Relaxed structures from a DFT study of the gas-phase reaction HfCp2Cl2 + cyclo[CH2SiH2CH2SiH2] → Hf(CH2SiH2CH2SiH2(cyclo[CHCHCHCHCH]))CpCl2; second reactant: a molecular model of a carbosilane ring of two Si, surface modeled: a low-k organosilicate

They can include metastable forms and fragments. Learned potentials proposed many of the starting structures.

A free molecule (12 C, 2 Cl, 18 H, 1 Hf and 2 Si atoms, singlet), relaxed in ωB97X-D3(BJ):
35
pbc="F F F"
Hf -0.022 1.565 -2.28
C -0.53 -0.517 -2.765
H 0.298 -0.805 -3.443
H -1.46 -0.536 -3.362
Si -0.655 -1.751 -1.389
H -1.882 -1.471 -0.585
H -0.8 -3.148 -1.897
C 0.824 -1.701 -0.253
H 0.961 -0.683 0.144
H 1.733 -1.938 -0.827
Si 0.666 -2.856 1.197
H 1.63 -3.987 1.104
H -0.701 -3.445 1.28
C 0.989 -1.937 2.835
H 0.901 -2.695 3.629
C 2.313 -1.267 2.7
H 3.265 -1.798 2.643
C 2.122 0.073 2.587
H 2.899 0.821 2.417
C 0.697 0.361 2.718
H 0.255 1.36 2.683
C 0.022 -0.805 2.901
H -1.055 -0.924 3.041
C -1.12 3.517 -1.231
H -0.782 4.507 -1.539
C -0.589 2.745 -0.166
H 0.235 3.033 0.486
C -1.282 1.51 -0.134
H -1.091 0.688 0.557
C -2.253 1.523 -1.17
H -2.94 0.71 -1.404
C -2.154 2.762 -1.847
H -2.742 3.074 -2.71
Cl 2.204 1.442 -1.507
Cl 0.046 2.572 -4.412
